Simulation summary

Crystal & Symmetry & System & Method & Remark & Result \\
\hline
ordered Sc$_{0.5}$In$_{0.5}$N & C2/m, #12 & +2.25% isotropic strain within the (001) plane & LDA & doubtful & energy relative to the unstrained cell 14.90 meV/atom \\
ordered W$_{0.5}$Mo$_{0.5}$N & Pmm2, #25 & +3% isotropic strain within the (010) plane & r2SCAN & doubtful: it includes the strain energy of another functional's geometry & energy relative to the unstrained cell 47.91 meV/atom \\
GeSiW & Cmcm, #63 & +2% isotropic strain within the (010) plane & PBE & - & energy relative to the unstrained cell 14.55 meV/atom; mean in-plane stress, positive in tension 8.210 GPa \\
ordered ZnS$_{0.25}$Se$_{0.5}$Te$_{0.25}$ & I$\bar{4}$, #82 & [100] axis strained uniaxially by +0.75% & Stillinger-Weber (force field) & - & energy relative to the unstrained cell 0.287 meV/atom; uniaxial stress, positive in tension 0.522 GPa \\